compound & symmetry & functional & energy of formation [eV per atom] \\
\hline
Al$_2$TiTa & I4/mmm & WC & -0.33 \\